{"compound": "Y_Ta in a-Ta75Si25", "system": "site-averaged", "method": "r2SCAN", "remark": "not checked against measurements; a learned potential made the glass; only 1 site gave a value; sites were chosen for an easy hop of the host's atom", "vacancy binding energy, E_b, with a neighbouring Ta vacancy (positive if attractive) [eV]": 1.03, "migration energy for exchange with a neighbouring Ta vacancy [eV]": 0.37, "activation energy offset from tantalum self-diffusion by vacancy hopping (migration energy difference minus vacancy binding energy) [eV]": -1.49}
{"compound": "Zn_Ta in a-Ru37Ta37N26", "system": "site-averaged", "method": "PBEsol on r2SCAN geometries", "remark": "not checked against measurements; a learned potential made the glass; only 2 sites gave a value; sites were chosen for an easy hop of the host's atom", "vacancy binding energy, E_b, with a neighbouring Ta vacancy (positive if attractive) [eV]": -0.33}
{"compound": "Re_Ta in a-TaB2", "system": "site-averaged", "method": "RPBE on r2SCAN geometries", "remark": "not checked against measurements; a learned potential made the glass; sites were chosen for an easy hop of the host's atom", "vacancy binding energy, E_b, with a neighbouring Ta vacancy (positive if attractive) [eV]": -0.02, "migration energy for exchange with a neighbouring Ta vacancy [eV]": 1.54, "activation energy offset from tantalum self-diffusion by vacancy hopping (migration energy difference minus vacancy binding energy) [eV]": -0.28}